## brownmillerite-type Sr<sub>2</sub>In<sub>2</sub>O<sub>5</sub>, +1.6% strain along [100], no Poisson relaxation
r2SCAN+D3(BJ)+SOC results
E<sub>strained</sub> − E<sub>unstrained</sub>: 1.985 meV atom⁻¹
uniaxial normal stress (compression negative): 2.545 GPa

## ZrVN (P3m1)
GGA-PBEsol results
density of electronic states g(E) within roughly 0.2 eV on either side of the Fermi level: 0.598 states/eV per atom
average v<sub>F</sub>: 2.047 10⁵ m/s
VRH shear modulus G: 83.57 GPa
Hill-averaged Young's modulus: 219.8 GPa
elastic stiffness coefficient c<sub>11</sub>: 360.9 GPa
elastic stiffness coefficient c<sub>12</sub>: 109.5 GPa

## La<sub>2</sub>TlO<sub>4</sub>F (C2/m, no. 12)
mTASK results
calculated VBM–CBM gap: 2.39 eV

## AgCu<sub>8</sub> (I4/mmm, no. 139)
DFT-LDA results
remark: doubtful: it includes the strain energy of another functional's geometry
ΔH<sub>f</sub>: 0.05 eV/atom

## CaRh<sub>2</sub>GaSi (I4mm, no. 107)
AM05 results
ΔH<sub>f</sub>: -0.85 eV/atom

## ordered W<sub>0.5</sub>Mo<sub>1.5</sub>Nb (Amm2, no. 38)
r²SCAN results
density of electronic states g(E) within roughly 0.2 eV on either side of the Fermi level: 0.482 states/eV per atom
directionally averaged bare plasma frequency: 7.532 eV
bulk resistivity × MFP, directional mean: 7.830 10⁻¹⁶ Ω m²

## NaCaBi (F-43m, no. 216)
r²SCAN results
V/N: 34.9 Å^3/atom

## ordered Mg<sub>0.5</sub>Cd<sub>0.5</sub>Se (R3m, no. 160)
SOGGA results
calculated E<sub>g</sub>^dir: 1.272 eV